Simulation summary

We ran r²SCAN+rVV10 on Cl6NaPuTl2 [P21/c] and found that its distance between the nearest plutonium and chlorine atoms is 2.70 Å, its distance between the nearest sodium and chlorine atoms is 2.73 Å and its distance between the nearest thallium and chlorine atoms is 3.15 Å.
We ran DFT (r2SCAN) on L12 NiPt3 and found that its distance between the nearest nickel and platinum atoms is 2.72 Å.